Simulation summary

1. non-crystalline In-Zn oxide of metal composition In:Zn = 1:5, O atom (neighbours Zn at 1.86 Å (which has 3 O), Zn at 1.89 Å (3 O), Zn at 1.94 Å (5 O); 2.99 Å from the defect) at interstitial H (charge -1; as H on metal; nearest metals Zn at 1.6 Å, Zn at 1.9 Å, Zn at 2.4 Å, Zn at 2.4 Å and Zn at 2.9 Å): r2SCAN (remark: such values missed their lab check; a learned potential made the glass; usually not the lowest form at this charge; the sign means little, as η is near 1) C_Q(¹⁷O) -3.33 MHz, EFG asymmetry parameter η 0.92
2. Mo(110) (clean surface), reaction Hf(NMe2)4 → C8H23HfN4* + H* (by C-H scission; Hf(NMe2)4 = tetrakis(dimethylamido)hafnium) at a full inhibitor layer of bis(dimethylamino)dimethylsilane (bound by SiMe2(NMe2)2 → SiC6H17N2* + ½ H2; 2.0 per nm²), 1.54 nm² supercell, gas pressure 10 Pa: transition-state theory on optB88-vdW//r²SCAN+rVV10 (remark: not checked against measurements; a product has no bond to the surface, and might desorb; an unconfirmed saddle; assumes that the H is carried off; the inhibitors move aside, over an unknown barrier; with estimated vibrations) log₁₀ of the net reaction rate per surface site (s⁻¹) at 150 °C, side reactions ignored -14.5, log₁₀ of the net reaction rate per surface site (s⁻¹) at 250 °C, side reactions ignored -12.9, log₁₀ of the net reaction rate per surface site (s⁻¹) at 350 °C, side reactions ignored -11.8
3. SiO2 on Si(001) under 1.5% biaxial tension, Si dangling bond (backed by two Si and one O) (charge +1; 1.0 Å into the Si from the interface; nearest its centre are Si at 0.0 Å, O at 1.6 Å and Si at 2.3 Å) in a stack: PBEsol on HSE06 geometries (remark: atoms' shifts narrowly missed their lab check; one small model of the interface) initial-state Si 2p BE with the defect minus that without it, for one atom 0.0 Å from the defect center 1.74 eV, initial-state O 1s BE with the defect minus that without it, for one atom 1.6 Å from the defect center 1.21 eV, initial-state Si 2p core-level shift (CLS) in binding energy due to the defect for a single atom at 2.3 Å from its centre (lower in value of 2 inequivalent sites there) 0.63 eV, defect-induced initial-state Si 2p binding-energy shift for one atom 2.3 Å from the defect center (higher-valued of 2 site types at that distance) 0.77 eV, initial-state Si 2p BE with the defect minus that without it, for one atom 3.2 Å from the defect center 0.62 eV, initial-state O 1s BE with the defect minus that without it, for one atom 3.3 Å from the defect center 0.52 eV
4. α-quartz SiO2 (P3221), Al on Si's site next to interstitial H, charge -1, spin 1/2, about C1 symmetry, nucleus: O with 1 Si at 1.57 Å and 1 Al at 1.73 Å, 2.42 Å from the atom with the most spin: PBEsol on HSE06 geometries (remark: this charge is never the stable one) isotropic hyperfine parameter a for ¹⁷O -10.0 MHz, ¹⁷O anisotropic HFCC A_aniso (A∥ = A_iso + 2A_aniso) -6.08 MHz, ¹⁷O quadrupole coupling constant -3.44 MHz, net unpaired spin inside the atomic Voronoi polyhedron 0.035 electrons